Computed values

[r²SCAN] Y4MgRh (F-43m): N_4d(E_F) of Y in states/(eV·Y atom) = 0.98, N_4d(E_F) of Rh in states/(eV·Rh atom) = 0.18
[r²SCAN] EuZrP2 (R-3m): N_5d(E_F) of Eu in states/(eV·Eu atom) = 0.093, N_4f(E_F) of Eu in states/(eV·Eu atom) = 1.37, N_4d(E_F) of Zr in states/(eV·Zr atom) = 0.22, N_3p(E_F) of P in states/(eV·P atom) = 0.12
[r²SCAN] Li7FeN4 (P21/m): N_3d(E_F) of Fe in states/(eV·Fe atom) = 0.64, N_2p(E_F) of N in states/(eV·N atom) = 0.31
[r²SCAN] Ta2NiP (P21/m): N_5d(E_F) of Ta in states/(eV·Ta atom) = 0.54, N_3d(E_F) of Ni in states/(eV·Ni atom) = 0.48, N_3p(E_F) of P in states/(eV·P atom) = 0.058
[r²SCAN] LiIrSb (P4/nmm): N_5d(E_F) of Ir in states/(eV·Ir atom) = 0.50, N_5s(E_F) of Sb in states/(eV·Sb atom) = 0.031, N_5p(E_F) of Sb in states/(eV·Sb atom) = 0.58
[r²SCAN] Mg4Ag4Ga3 (C2/m): N_4d(E_F) of Ag in states/(eV·Ag atom) = 0.037, N_4s(E_F) of Ga in states/(eV·Ga atom) = 0.065, N_4p(E_F) of Ga in states/(eV·Ga atom) = 0.45
[r²SCAN] Pd4CuZn5 (P4/mmm): N_4d(E_F) of Pd in states/(eV·Pd atom) = 0.13, N_3d(E_F) of Cu in states/(eV·Cu atom) = 0.066, N_3d(E_F) of Zn in states/(eV·Zn atom) = 0.006
[r²SCAN] Zr3BS2 (C2/m): N_4d(E_F) of Zr in states/(eV·Zr atom) = 0.42, N_2p(E_F) of B in states/(eV·B atom) = 0.063, N_3p(E_F) of S in states/(eV·S atom) = 0.045
[r²SCAN] IrAgIn4 (I4/mcm): N_5d(E_F) of Ir in states/(eV·Ir atom) = 0.62, N_4d(E_F) of Ag in states/(eV·Ag atom) = 0.081, N_5s(E_F) of In in states/(eV·In atom) = 0.11, N_5p(E_F) of In in states/(eV·In atom) = 0.40
[r²SCAN] ScCu9In2 (R-3m): N_3d(E_F) of Sc in states/(eV·Sc atom) = 1.28, N_3d(E_F) of Cu in states/(eV·Cu atom) = 0.13, N_5s(E_F) of In in states/(eV·In atom) = 0.075, N_5p(E_F) of In in states/(eV·In atom) = 0.50
[r²SCAN] SrRhAl3 (P4/nmm): N_4d(E_F) of Sr in states/(eV·Sr atom) = 0.30, N_4d(E_F) of Rh in states/(eV·Rh atom) = 0.97, N_3p(E_F) of Al in states/(eV·Al atom) = 0.25
[r²SCAN] TiNi2Cu2 (Immm): N_3d(E_F) of Ti in states/(eV·Ti atom) = 0.92, N_3d(E_F) of Ni in states/(eV·Ni atom) = 0.50, N_3d(E_F) of Cu in states/(eV·Cu atom) = 0.10
[r²SCAN+rVV10] Ba3Ge2Te6 (I4/mmm): N_5d(E_F) of Ba in states/(eV·Ba atom) = 0.064, N_4s(E_F) of Ge in states/(eV·Ge atom) = 0.11, N_4p(E_F) of Ge in states/(eV·Ge atom) = 0.11, N_5s(E_F) of Te in states/(eV·Te atom) = 0.004, N_5p(E_F) of Te in states/(eV·Te atom) = 0.27
[r²SCAN] LaZrPd2Sb2 (P-3m1): N_5d(E_F) of La in states/(eV·La atom) = 0.21, N_4f(E_F) of La in states/(eV·La atom) = 0.046, N_4d(E_F) of Zr in states/(eV·Zr atom) = 0.54, N_4d(E_F) of Pd in states/(eV·Pd atom) = 0.097, N_5s(E_F) of Sb in states/(eV·Sb atom) = 0.003, N_5p(E_F) of Sb in states/(eV·Sb atom) = 0.083
[r²SCAN] ordered LaPt2Sn0.5Ge1.5 (P-4m2): N_5d(E_F) of La in states/(eV·La atom) = 0.84, N_4f(E_F) of La in states/(eV·La atom) = 0.12, N_5d(E_F) of Pt in states/(eV·Pt atom) = 0.39, N_5s(E_F) of Sn in states/(eV·Sn atom) = 0.094, N_5p(E_F) of Sn in states/(eV·Sn atom) = 0.34, N_4s(E_F) of Ge in states/(eV·Ge atom) = 0.077
[r²SCAN] Sr2PtCu3As4 (P-4m2): N_4d(E_F) of Sr in states/(eV·Sr atom) = 0.22, N_5d(E_F) of Pt in states/(eV·Pt atom) = 0.56, N_3d(E_F) of Cu in states/(eV·Cu atom) = 0.18, N_4s(E_F) of As in states/(eV·As atom) = 0.033, N_4p(E_F) of As in states/(eV·As atom) = 0.51
[r²SCAN] WPt14Cu (P4/mmm): N_5d(E_F) of W in states/(eV·W atom) = 0.91, N_5d(E_F) of Pt in states/(eV·Pt atom) = 1.06, N_3d(E_F) of Cu in states/(eV·Cu atom) = 0.42
[r²SCAN] Mg6IrAg3 (P21/m): N_5d(E_F) of Ir in states/(eV·Ir atom) = 0.40, N_4d(E_F) of Ag in states/(eV·Ag atom) = 0.026
[r²SCAN] BaHfIr (P4/nmm): N_5d(E_F) of Ba in states/(eV·Ba atom) = 0.80, N_5d(E_F) of Hf in states/(eV·Hf atom) = 0.90, N_5d(E_F) of Ir in states/(eV·Ir atom) = 0.18
[r²SCAN+rVV10] Ba2InSbAs (P21/m): N_4p(E_F) of As in states/(eV·As atom) = 0.33
[r²SCAN] Sc5Ru4Sn (P4/mmm): N_3d(E_F) of Sc in states/(eV·Sc atom) = 0.38, N_4d(E_F) of Ru in states/(eV·Ru atom) = 0.31, N_5s(E_F) of Sn in states/(eV·Sn atom) = 0.028, N_5p(E_F) of Sn in states/(eV·Sn atom) = 0.26
[r²SCAN] Pd3Ag2As2 (C2/m): N_4d(E_F) of Pd in states/(eV·Pd atom) = 0.22, N_4d(E_F) of Ag in states/(eV·Ag atom) = 0.046, N_4s(E_F) of As in states/(eV·As atom) = 0.045, N_4p(E_F) of As in states/(eV·As atom) = 0.45
[r²SCAN] Zr3Fe2Co (Cmmm): N_4d(E_F) of Zr in states/(eV·Zr atom) = 0.40, N_3d(E_F) of Fe in states/(eV·Fe atom) = 0.80, N_3d(E_F) of Co in states/(eV·Co atom) = 0.28
[r²SCAN] Hf3Ni2Pd2P4 (Pm): N_5d(E_F) of Hf in states/(eV·Hf atom) = 0.21, N_3d(E_F) of Ni in states/(eV·Ni atom) = 0.18, N_4d(E_F) of Pd in states/(eV·Pd atom) = 0.068, N_3p(E_F) of P in states/(eV·P atom) = 0.063
[r²SCAN] SrFe3Ge2 (P63/mmc): N_4d(E_F) of Sr in states/(eV·Sr atom) = 0.37, N_3d(E_F) of Fe in states/(eV·Fe atom) = 0.74, N_4s(E_F) of Ge in states/(eV·Ge atom) = 0.022, N_4p(E_F) of Ge in states/(eV·Ge atom) = 0.22
[r²SCAN] Ta4Nb2Au3C3 (C2/c): N_5d(E_F) of Ta in states/(eV·Ta atom) = 0.70, N_4d(E_F) of Nb in states/(eV·Nb atom) = 0.80, N_5d(E_F) of Au in states/(eV·Au atom) = 0.16, N_2p(E_F) of C in states/(eV·C atom) = 0.088
[r²SCAN] RhIrGe2 (P21/m): N_4d(E_F) of Rh in states/(eV·Rh atom) = 0.54, N_5d(E_F) of Ir in states/(eV·Ir atom) = 0.55, N_4s(E_F) of Ge in states/(eV·Ge atom) = 0.056, N_4p(E_F) of Ge in states/(eV·Ge atom) = 0.30
[r²SCAN] ordered Hf0.5Ti0.5CoIrGa (P-4m2): N_5d(E_F) of Hf in states/(eV·Hf atom) = 0.27, N_3d(E_F) of Ti in states/(eV·Ti atom) = 0.45, N_3d(E_F) of Co in states/(eV·Co atom) = 0.27, N_5d(E_F) of Ir in states/(eV·Ir atom) = 0.23, N_4s(E_F) of Ga in states/(eV·Ga atom) = 0.020, N_4p(E_F) of Ga in states/(eV·Ga atom) = 0.20
[r²SCAN] Mg3MoPd12 (P4/mmm): N_4d(E_F) of Mo in states/(eV·Mo atom) = 1.12, N_4d(E_F) of Pd in states/(eV·Pd atom) = 0.71
[r²SCAN] Ni2IrPt2 (R-3m): N_3d(E_F) of Ni in states/(eV·Ni atom) = 1.72, N_5d(E_F) of Ir in states/(eV·Ir atom) = 0.70, N_5d(E_F) of Pt in states/(eV·Pt atom) = 0.97
[r²SCAN] Pt3Cu4 (R-3): N_5d(E_F) of Pt in states/(eV·Pt atom) = 0.80, N_3d(E_F) of Cu in states/(eV·Cu atom) = 0.33
[r²SCAN] SrNiGa3 (Cmcm): N_4d(E_F) of Sr in states/(eV·Sr atom) = 0.27, N_3d(E_F) of Ni in states/(eV·Ni atom) = 0.42, N_4s(E_F) of Ga in states/(eV·Ga atom) = 0.033, N_4p(E_F) of Ga in states/(eV·Ga atom) = 0.23